Computed values

Q: What does r2SCAN shifted to the HSE06 gap give for orthorhombic CuTa2O6 in Pmmm?
A: The optical absorption edge at 1 μm⁻¹ (direct transitions only) is 3.60 eV, the calculated E_onset − E_g is 0.46 eV, the optical absorption edge at 10 μm⁻¹ (direct transitions only) is 3.88 eV, the direct absorption coefficient at 589 nm is 0.00 per μm and the limiting efficiency of a 0.5-micrometre-thick solar cell based on the direct absorption spectrum is 0.9 %.